DFT results

At the r²SCAN level, Al substituting for Cu at the Σ5 (210)[001] symmetric tilt grain boundary in fcc Cu (one Al atom per 0.14 nm² of boundary, pulled along its normal at 0 K with the lateral lattice held, 30-site bicrystal 3.6 Å across at its narrowest with boundaries 12 Å apart, strain counted from the clean bicrystal's length, tension positive) (remark: not fully relaxed) shows a σ_nn(ε = 23.25%) of 13.2 GPa and a σ_nn(ε = 24%) of 13.0 GPa. According to r²SCAN, Ga-substituted Σ7 (321)[-111] symmetric tilt GB of fcc Al (one Ga atom per 0.30 nm² of boundary, pulled along its normal at 0 K with the lateral lattice held, 52-site bicrystal 4.9 Å across at its narrowest with boundaries 14 Å apart, strain counted from the clean bicrystal's length, tension positive) has a σ_nn(ε = 0%) of 0.2 GPa, a σ_nn(ε = 3%) of 3.7 GPa, a σ_nn(ε = 6%) of 5.6 GPa, a σ_nn(ε = 9%) of 6.8 GPa, a σ_nn(ε = 12%) of 7.2 GPa and a σ_nn(ε = 15%) of 8.1 GPa.